Computed values

Compound & Space group & System & Method & Mean distance from N to 2 O neighbours (for the defect's N) [Å] \\
\hline
monoclinic ZrO$_{2}$ & - & $\mathrm{Sr_{Zr}}$–$\mathrm{N_{O}}$, C1-symmetric defect at the 3-fold O site, q = +3 & HSE06 at r2SCAN's lattice & 1.248 \\
ordered Hf$_{0.5}$Zr$_{0.5}$O$_{2}$ & Pc & $\mathrm{Ti_{Hf}}$–$\mathrm{N_{O}}$, orthorhombic (polar), (001) planes occupied alternately by Hf and Zr, defect charge +3, O site with CN = 3, C1 local symmetry & PBEsol at r2SCAN's lattice & 1.436 \\